At the r2SCAN level, Ag3Cu3Sn2 (space group Pmm2) (+1% biaxial strain in the (001) plane) shows a theoretical band gap of 0.00 eV.
According to PBE, PtAu3Bi2Sn2 (space group P3m1) (at 0.5 GPa) has a density of states at the Fermi level of 0.438 states/eV per atom.
At the SevenNet-0 (machine-learned potential) level, Mg2SnSiO6 (space group R3) (remark: without LO-TO splitting) shows a highest zone-center phonon frequency of 675 cm-1.
According to PBE, SnSiO4 (space group C2) (+1% uniaxial strain along [001]) has a theoretical smallest direct gap of 2.590 eV.
According to PBEsol, Pd6Ge2Si (space group P-6) has a lowest optical phonon at the zone centre (negative if imaginary) of 43.45 cm⁻¹.
According to PBEsol, ScInO3 (space group R3c) (+1% biaxial strain in the (10-10) plane) (remark: without LO-TO splitting) has a highest zone-center phonon frequency of 616 cm-1.
According to LDA, a two-dimensional structure of H2FeO2 has a work function of 1.42 eV.
At the LDA level, a sheet of Zr3Se4Te2 (remark: doubtful) shows a work function of 5.53 eV.